MgPdGa5 in P4/mmm was studied in r2SCAN meta-GGA, where its enthalpy of formation equals -0.20 eV atom⁻¹. RbAgBaBr4 in P21/m was studied in r2SCAN+rVV10, where its enthalpy of formation equals -1.75 eV atom⁻¹. YAgSeS in P21 was studied in r2SCAN meta-GGA, where its enthalpy of formation equals -1.50 eV atom⁻¹. Within r2SCAN+U, Cs2KPuO5 in Immm is found to have an enthalpy of formation of -2.20 eV atom⁻¹. Nb2W in I4/mmm was studied in r2SCAN meta-GGA, where its enthalpy of formation equals -0.03 eV atom⁻¹. ordered FrI0.5Cl0.5 in R-3m was studied in r2SCAN+rVV10, where its enthalpy of formation equals -1.95 eV atom⁻¹. Within r2SCAN+rVV10, ZnInGaTe2Se2 in P1 is found to have an enthalpy of formation of -0.59 eV atom⁻¹. Tl2Cu(SO4)2·6H2O in P21/c was studied in r2SCAN+U, where its enthalpy of formation equals -1.24 eV atom⁻¹. Within r2SCAN meta-GGA, NaTlZnF6 in P-31c is found to have an enthalpy of formation of -2.41 eV atom⁻¹. La3In2 in P4/mbm was studied in r2SCAN meta-GGA, where its enthalpy of formation equals -0.53 eV atom⁻¹. Cs2ZnI4 in Pnma was studied in r2SCAN+rVV10, where its enthalpy of formation equals -1.36 eV atom⁻¹. Cr6BC3 in Amm2 was studied in r2SCAN meta-GGA, where its enthalpy of formation equals -0.05 eV atom⁻¹. ordered Zr0.5Ti1.5Sb in Pmc21 was studied in r2SCAN meta-GGA, where its enthalpy of formation equals -0.53 eV atom⁻¹. Na3AlO3 in P21/c was studied in r2SCAN meta-GGA, where its enthalpy of formation equals -2.21 eV atom⁻¹. Within r2SCAN meta-GGA, MnPt6Cu5 in Cmmm is found to have an enthalpy of formation of -0.27 eV atom⁻¹. Within r2SCAN meta-GGA, Li3BaMnN3 in R-3 is found to have an enthalpy of formation of -0.70 eV atom⁻¹. CoFeRhS4 in P4122 was studied in r2SCAN meta-GGA, where its enthalpy of formation equals -0.55 eV atom⁻¹. BaIn3Bi2 in C2/m was studied in r2SCAN+rVV10, where its enthalpy of formation equals -0.39 eV atom⁻¹. CsK2AgO in P4/mmm was studied in r2SCAN+rVV10, where its enthalpy of formation equals -0.61 eV atom⁻¹. Tl2AgAuTe2 in P-6m2 was studied in r2SCAN+rVV10, where its enthalpy of formation equals -0.20 eV atom⁻¹. KGaS2 (potassium gallium disulfide) in C2/c was studied in r2SCAN meta-GGA, where its enthalpy of formation equals -1.25 eV atom⁻¹. Ba2PaWO6 in Fm-3m was studied in r2SCAN+U, where its enthalpy of formation equals -3.18 eV atom⁻¹. Within r2SCAN meta-GGA, ErAlTeO6 in P-31c is found to have an enthalpy of formation of -2.61 eV atom⁻¹. CaPd12Bi3 in P4/mmm was studied in r2SCAN meta-GGA, where its enthalpy of formation equals -0.31 eV atom⁻¹.